Calculated properties

| formula | symmetry | system | method | softest optical mode frequency at q = 0 (negative if unstable) [cm⁻¹] |
|---|---|---|---|---|
| Mo2NbZrN4 | P-3m1 | - | MACE-MPA-0 (machine-learned potential) | -59.26 |
| Cd2BaP2 | P-3m1 | under biaxial strain of -1.5% in the (11-20) plane | r²SCAN | 70.75 |
| C4H12Cl2CoN20 | P4nc | at 4 GPa | HSE | 63.48 |
| C7H3IN4 | P2_1 | - | r2SCAN+D3(BJ) | 34.33 |
| triclinic tetrathiafulvalene (C6H4S4) | - | under 2 GPa pressure | rVV10 | 34.00 |
| Ga2ZnNi9 | P4/mmm | - | PET-OMat-S (machine-learned potential) | 98.16 |
| C18H10Cl2N2O4 | P2_1/c | under 6 GPa pressure | BEEF-vdW | 52.28 |
| TiWN | P4/nmm | - | SevenNet-l3i5 (machine-learned potential) | 89.13 |
| Ir2FeAg | Fm-3m | - | GGA-PBEsol | 121.3 |
| CSe2 | P4_2/mnm | under 4.5 GPa pressure | optB88-vdW | 58.85 |
| MgCd4Te5 | R3m | - | SevenNet-l3i5+D3(BJ) (machine-learned potential) | 18.50 |
| FeBi2TiO6 | R-3 | - | PET-OMat-S (machine-learned potential) | 78.81 |